Simulation summary

When ZnCdGa4O8 (F-43m) is calculated with GFN1-xTB (tight binding), the G_VRH is 30.24 GPa, the Hill-averaged Young's modulus is 81.27 GPa, the largest normal-mode wavenumber at the simulation cell's Brillouin-zone center is 530.3 cm⁻¹, the mixing enthalpy with respect to Fd-3m ZnGa2O4 and Fd-3m CdGa2O4 is -22.81 meV atom⁻¹, the Poisson's ratio from the Hill-averaged bulk and shear moduli is 0.344 and the polycrystalline P-wave velocity is 4.667 km/s. When magnesium calcium rhodium germanide (MgCaRh2Ge2) (#99) is calculated with PBEsol+DMFT, the long-time d-shell moment in the paramagnet (maximum over sites) is 0.033 μ_B, the largest instantaneous d-electron local moment is 1.145 μ_B and the quasiparticle mass renormalisation is 1.040. We ran GAM on Ga5P2As2Sb (R3m) (at 6 GPa) (remark: doubtful: the gap is so narrow that the bands may be crossed or inverted) and found that its theoretical bandgap is 0.1 eV. We ran r2SCAN meta-GGA on thallium lithium zinc oxide (TlLiZn3O4) (#8) and found that its direction-averaged optical dielectric constant is 5.130 and its orientationally averaged refractive index in the long-wavelength limit is 2.265. When ordered ZrSSe0.5Te0.5 (#156) is calculated with r2SCAN+rVV10, the unit-cell parameter a is 3.768 angstrom, the lattice parameter c is 12.42 angstrom, the calculated density is 4.927 g/cc and the average distance from each atom to its closest neighbor is 2.663 angstrom. We ran HISS on C15b MgSnCu4 and found that its theoretical bandgap is 0.0 eV. When intermetallic Y3Fe2Hg (#123) is calculated with HISS (remark: not the ground state; doubtful), the cell volume per atom is 24 A^3/atom. When Y4Zr2C5N (#8) is calculated with DFT (PBEsol), the polycrystalline P-wave velocity is 7.194 km/s, the transverse wave speed c_T in a polycrystalline solid is 4.187 km/s and the elastic-constant Debye temperature T_D is 567.6 K. We ran vdW-DF-cx on HfTa5C6 (P-3m1) and found that its average DOS within approximately ±0.4 eV of the Fermi level is 0.297 states/eV per atom. When intermetallic Mn7Al2 (#164) is calculated with HSE06 hybrid DFT, the average DOS within approximately ±0.2 eV of the Fermi level is 0.378 states/eV per atom, the spin polarisation near the Fermi level is -40.85 % and the maximum local spin moment is 4.391 μ_B. We ran MS1 on cesium iridium sulfide (CsIrS2) (#164) and found that its theoretical smallest valence-to-conduction band gap at the same k-point is 1.811 eV. We ran DFT (PBEsol) on Ba3Sr3P3ICl2 (#8) (remark: without LO-TO splitting) and found that its highest Γ-point phonon frequency is 247 cm⁻¹. We ran HSE06 hybrid DFT on LiAgAl2Te4 (I-4) and found that its cell volume per atom is 30 A^3/atom. We ran HSEsol on Al7PSb6 (#119) and found that its theoretical smallest valence-to-conduction band gap at the same k-point is 1.425 eV. When K4Na2PBi (#187) is calculated with r2SCAN meta-GGA, the m_h* (harmonic average over directions) is 0.414 mₑ. We ran DFT (PBEsol) on intermetallic ZrAuAg (#107) and found that its ΔH_f is -0.4 eV atom⁻¹. We ran SevenNet-l3i5 (machine-learned potential) on Ca2LaBiO6 (R-3) and found that its c44 is 50.91 GPa, its Poisson's ratio from the Hill-averaged bulk and shear moduli is 0.277, its polycrystalline P-wave velocity is 5.540 km/s, its transverse wave speed c_T in a polycrystalline solid is 3.076 km/s and its elastic-constant Debye temperature T_D is 406.2 K. We ran SevenNet-0 (machine-learned potential) on intermetallic PtPd2 (#164) (+3% biaxial strain in the (0001) plane, other dimensions held) and found that its strain energy per atom is 35.03 meV atom⁻¹ and its average in-plane stress (tensile positive) is 10.71 GPa. We ran DFT (PBEsol) on ZrPt2SSe5 (#156) (remark: doubtful: it includes the strain energy of another functional's geometry) and found that its ΔH_f is -0.7 eV atom⁻¹. When intermetallic MnFeCo2Ni6 (#6) is calculated with r2SCAN meta-GGA, the mean separation ⟨d⟩ between iron and its 12 closest neighbors is 2.505 angstrom and the mean separation ⟨d⟩ between manganese and its 12 closest neighbors is 2.510 angstrom. We ran DFT-LDA on indium tin antimonide (InSnSb2) (#65) and found that its average DOS within approximately ±0.2 eV of the Fermi level is 0.596 states/eV per atom and its average v_F is 8.349 10⁵ m/s. We ran r2SCAN meta-GGA on AlSn3Cu2 (Fmm2) and found that its cell volume per atom is 19 A^3/atom. When Cd4S3Se (P-4m2) is calculated with DFT (PBEsol), the cell volume per atom is 26 A^3/atom. When GdOF (P4/nmm) is calculated with PBEsol+U, the net magnetization is 2.3 μ_B/atom.